Computed values

According to harmonic transition-state theory on rev-vdW-DF2, the bond-breaking step that turns adsorbed SiCl2I into adsorbed SiCl2 plus iodine adatom on Ni/Si-terminated NiSi(111) (remark: this method missed its lab check on barriers) has a decadic logarithm of the forward rate coefficient in s⁻¹ at 200 °C of 11.8, a decadic logarithm of the forward rate coefficient in s⁻¹ at 300 °C of 11.9, a decadic logarithm of the forward rate coefficient in s⁻¹ at 400 °C of 12.1 and a log10 kb (s⁻¹ per site, unit coverages) at 300 °C of 6.5.

According to r²SCAN ΔSCF on r²SCAN+rVV10 geometries, a surface Ru atom (bonded to O and 9 Ru, and to Cl of the adsorbate; 1.1 Å below the adsorbate-free surface's top heavy atom) beside intact adsorbed TiCl4 on Ru(0001), with a quarter layer of O in hcp hollows (2×2) (coverage 0.99 per nm²) (remark: its lab check passed, but had no case like this; partly dissociated, with a bond stretched by over 18%; at best metastable, as a reacted form is lower; a bond of the surface opens) has a Ru 3d5/2 core-level binding energy relative to EF (calibrated against one experimental peak) of 280.05 eV, a ΔEB(Ru 3d5/2) relative to the substrate line of 0.05 eV, an initial-state Ru 3d5/2 chemical shift referenced to the substrate signal of 0.13 eV and a screening component of the substrate-referenced ruthenium 3d5/2 binding-energy shift of -0.08 eV.

According to r2SCAN, an O atom (bonded to 1 In and 2 Ga; 2.73 Å from the defect) at an O vacancy holding one H (charge +1; as H on metal; the missing O was bonded to 1 In, 1 Ga and 1 Zn; nearest metals Ga at 1.8 Å, Zn at 1.9 Å, In at 2.2 Å, Zn at 3.2 Å and Ga at 3.2 Å) in amorphous InGaZnO4 generated with a cooling rate of 270 K/ps (remark: not checked against measurements; a learned potential made the glass; without the cell's charged background, about 0.2 eV higher per unit of positive charge; with the core hole its sign may differ) has an initial-state O 1s core-level binding energy shift relative to the O average in the defect-free film of 0.09 eV and an initial-state O 1s core-level shift (CLS) from the same atom's binding energy in the pristine structure of 0.13 eV.

According to r²SCAN+rVV10, the reaction SiH3* → SiH2* + H* (decomposition of an adsorbed fragment; the group's H moves to a surface Si atom that is three or more bonds from its site, and its Si atom bonds to a surface Si atom that is two bonds from its site) at the two atoms of one dimer (Si-SiH3 and Si-H) on Si(001)-2×1 surface with a single subsurface C atom beneath the reactive site, otherwise clean (2.36 nm² surface cell) (remark: a state with two lone dangling bonds may have a lower, spin-polarized form) has a zero-point energy correction to the reaction energy of 0.03 eV.